Calculated properties

Within HSE, AlB2-type YSi2 (uniaxial strain ∥ [1-100]: +3.6%) is found to have a density of states within about 0.2 eV of the Fermi level of 0.459 states/eV per atom, a mean Fermi velocity of 7.350 10⁵ m/s and a uniaxial stress, positive in tension of -3.913 GPa.
CuGeAs2 (I-42d) was studied in r²SCAN, where its density of states within about 0.2 eV of the Fermi level equals 0.482 states/eV per atom, its shear modulus (Hill average) equals 19.72 GPa, its Young's modulus (Hill average) equals 54.48 GPa, its elastic constant C11 equals 89.64 GPa, its elastic constant C12 equals 75.28 GPa and its elastic constant C13 equals 64.37 GPa.
Ta3MoAl2C2 (P3m1) was studied in r2SCAN+SOC, where its density of states within about 0.2 eV of the Fermi level equals 0.327 states/eV per atom.
YZr2B6 (P6/mmm) was studied in PBEsol+SOC, where its density of states within about 0.2 eV of the Fermi level equals 0.175 states/eV per atom.